Computed values

crystal & symmetry & case & method & remark & maximum zone-center phonon frequency (no LO-TO splitting) [cm^-1] \\
\hline
cubic CdLa$_3$O & #221 & - & WC & without LO-TO splitting & 363 \\
1T-SnSe$_2$ & - & sheared by +1.12% between the [11$\bar{2}$0] and [0001] axes & r2SCAN+D3(BJ) & without LO-TO splitting & 251 \\
ZnGa2GeN4 & I-42m & - & PBEsol & without LO-TO splitting & 713 \\
SrZnSn & P63/mmc & - & HSE06 & without LO-TO splitting & 190 \\
AlB4N4P & R3m & - & r2SCAN & without LO-TO splitting & 1156 \\
Ta2RuNi & P4/mmm & - & BEEF-vdW & without LO-TO splitting & 215 \\
RhAsSe & P213 & - & LDA & without LO-TO splitting & 283 \\
tetragonal Ga$_2$S$_2$Te & #109 & -0.75% (110) biaxial strain & PBEsol & without LO-TO splitting & 380 \\
orthorhombic HfPt$_5$ & #65 & - & r2SCAN & without LO-TO splitting & 172 \\
L12-ordered CoPt$_3$ & - & +3% (001) biaxial strain & HSE06 & without LO-TO splitting & 200 \\
trigonal Al$_3$NPAs & #156 & uniaxial strain ∥ [1$\bar{1}$00]: +1% & PBEsol & without LO-TO splitting & 681 \\
tetragonal Ag$_2$HgGeTe$_4$ & #82 & +1.5% equibiaxial strain in (001), other strain components zero & r2SCAN & without LO-TO splitting & 200 \\